DFT results

r2SCAN with HSE06 band edges gives the Sr vacancy (V$_\text{Sr}$) in SrCu$_2$GeSe$_4$ (space group Ama2) (remark: further charges may be stable) a charge-state transition level (-/2-) referenced to the VBM of 0.25 eV and a charge-state transition level (-/2-) under the CBM of 1.45 eV.
r2SCAN predicts that Cl substituting for O next to H in an interstitial position (Cl$_\text{O}$–H$_\text{i}$) in alpha-Al$_2$O$_3$ (remark: a lower state of Cl_O–H_i(+3) may be missing) has a charge-state transition level (3+/2+) referenced to the VBM of -0.25 eV.
HSE06 gives the Si vacancy (V$_\text{Si}$) in Cu$_2$MgSiS$_4$ (space group I$\bar{4}$2m) a charge-state transition level (2+/+) referenced to the VBM of 0.46 eV, a charge-state transition level (2+/+) under the CBM of 2.51 eV, a charge-state transition level (-/2-) referenced to the VBM of 1.42 eV, a charge-state transition level (-/2-) under the CBM of 1.55 eV, a charge-state transition level (2-/3-) referenced to the VBM of 1.96 eV and a charge-state transition level (2-/3-) under the CBM of 1.02 eV.
DD-RSH-CAM predicts that O vacancy in Na2PdP2O7 (space group C2/c) (site 8f at 0.11 0.22 0.01) (remark: further charges may be stable) has a charge-state transition level (+/0) referenced to the VBM of 1.20 eV and a charge-state transition level (+/0) under the CBM of 5.80 eV.
HSE06 predicts that F substituting for Te (F$_\text{Te}$) in wurtzite BeTe (remark: further charges may be stable) has a charge-state transition level (+/-) referenced to the VBM of 1.86 eV and a charge-state transition level (+/-) under the CBM of 1.06 eV.
HSE06 predicts that O substituting for As (O$_\text{As}$) in chalcopyrite MgSiAs$_2$ (space group I$\bar{4}$2d) has a charge-state transition level (+/0) referenced to the VBM of 0.61 eV, a charge-state transition level (+/0) under the CBM of 1.19 eV, a charge-state transition level (0/-) referenced to the VBM of 1.10 eV and a charge-state transition level (0/-) under the CBM of 0.70 eV.
DD-RSH-CAM gives a Mo antisite on the Lu site (Mo$_\text{Lu}$) in Na$_2$LuMoO$_4$(PO$_4$) (space group Ibca) a charge-state transition level (3+/2+) referenced to the VBM of 2.13 eV, a charge-state transition level (3+/2+) under the CBM of 6.06 eV, a charge-state transition level (2+/+) referenced to the VBM of 3.08 eV, a charge-state transition level (2+/+) under the CBM of 5.11 eV, a charge-state transition level (+/0) referenced to the VBM of 4.76 eV and a charge-state transition level (+/0) under the CBM of 3.43 eV.
HSE06 predicts that Gd substituting for Ba (Gd$_\text{Ba}$) in Ba$_3$(BO$_3$)P (space group P6$_3$/mmc) (Wyckoff site 2b, x = 0, y = 0, z = 0.25) (remark: 4f levels left out) has a charge-state transition level (+/0) referenced to the VBM of 2.21 eV and a charge-state transition level (+/0) under the CBM of 0.06 eV.
HSE06 gives Mg on In's site next to Sn on In's site in bixbyite In2O3 (space group Ia-3) a charge-state transition level (+/0) referenced to the VBM of 0.52 eV and a charge-state transition level (+/0) under the CBM of 2.08 eV.
r2SCAN with HSE06 band edges gives a Sc antisite on the Sb site (Sc$_\text{Sb}$) in Ca$_2$ScSbO$_6$ (space group P2$_1$/c) (remark: further charges may be stable) a charge-state transition level (-/2-) referenced to the VBM of 1.50 eV and a charge-state transition level (-/2-) under the CBM of 4.28 eV.
HSE06 gives H in an interstitial position (H$_\text{i}$) in CaGa$_2$O$_4$ (space group P2$_1$/c) a charge-state transition level (+/-) referenced to the VBM of 4.15 eV and a charge-state transition level (+/-) under the CBM of 0.74 eV.
HSE06 gives the S–vacancy pair (S$_\text{C}$–V$_\text{C}$) in diamond (C) a charge-state transition level (0/-) referenced to the VBM of 3.63 eV, a charge-state transition level (0/-) under the CBM of 1.67 eV, a charge-state transition level (-/2-) referenced to the VBM of 4.60 eV and a charge-state transition level (-/2-) under the CBM of 0.71 eV.